Simulation summary

compound & symmetry & case & functional & remark & result \\
\hline
Ag$_{3}$Sb & Pmm2 & neutral Ag monovacancy (VAg) (site 1 of 3), 32-site supercell, μ_Sb at the Sb-rich limit & DFT-PBE & - & ΔE$_{f}$ 0.3 eV \\
Na$_{2}$Au & I4/mcm & Cd atom occupying a Na lattice site (CdNa), 1/16 substitution & DFT (LDA) & - & substitution energy E$_{sub}$ 0.0 eV \\
RuCoSi2 & P21 & - & DFT-PBEsol & - & unit cell dimension a 4.560 angstrom; b 4.561 angstrom; lattice parameter c 4.567 angstrom; ρ$_{calc}$ 7.559 g/cm3; ⟨d$_{NN}$⟩ 2.322 angstrom; conventional unit cell angle β 90.23 ° \\
ZrTiSi2 & Pmn21 & (100) surface, 3.7 Å film & DFT (LDA) & doubtful: it includes the strain energy of another functional's geometry & surface energy 2.2 J/m² \\